Calculated properties

We ran r2SCAN on HSE06 geometries on rhodium incorporated on the gallium sublattice in GaN (charge +1, spin 1/2, about C1 symmetry, nucleus: Ga with 4 N at 1.93 to 1.98 Å, 3.25 Å from the atom with the most spin) (remark: the isotropic part lacks core polarization; in a test radical the isotropic part was over 25% off the all-electron value) and found that its gallium-69 contact hyperfine constant is 37.3 MHz and its ⁶⁹Ga anisotropic hyperfine parameter b (A∥ = a + 2b) is 3.17 MHz.
We ran r2SCAN on HSE06 geometries on tin incorporated on the gallium sublattice adjacent to zinc incorporated on the gallium sublattice in β-Ga2O3 [C2/m] (charge +1, spin 1/2, on the Ga site with 4 O at a mean 1.84 Å and the Ga site with 6 O at a mean 2.00 Å, about Cs symmetry, nucleus: Ga with 6 O at 1.92 to 2.08 Å, 2.05 Å from the atom with the most spin, mean of 2 alike) (remark: the isotropic part lacks core polarization; in a test radical the isotropic part was over 25% off the all-electron value) and found that its gallium-69 contact hyperfine constant is -49.9 MHz and its ⁶⁹Ga anisotropic hyperfine parameter b (A∥ = a + 2b) is -0.91 MHz.